Simulation summary

crystal	space group	case	method	result
Zr3O	No. 182	Pd on the Zr site (PdZr), 1 in every 18 substituted	r²SCAN	substitution energy 0.50 eV
Rh2Al5	P63/mmc	Si substituting for Al (next to 8 Al and 4 Rh), 1 in 20	HSE06	density of states within about 0.4 eV of the Fermi level 0.182 states/eV per atom